Simulation summary

At the rVV10 level, C3H5Br5NNb (Pna2_1, orthorhombic) (remark: doubtful) shows an effective mass of electrons of 3.24 m0.
At the MACE-MPA-0 (machine-learned potential) level, Hf3Cr2In3 (Immm) (remark: not the ground state; doubtful: it relaxed to a cell whose proportions differ from the given one's by over 8%; without LO-TO splitting) shows a maximum zone-center phonon frequency (no LO-TO splitting) of 226 cm-1.
At the BLYP level, CsRbLaRuO6 (F-43m) shows a theoretical energy gap of 0.00 eV.
At the HSE level, La2MnPt3As4 (P-4m2) (spins alternating (100) planes) shows a theoretical energy gap of 0.00 eV.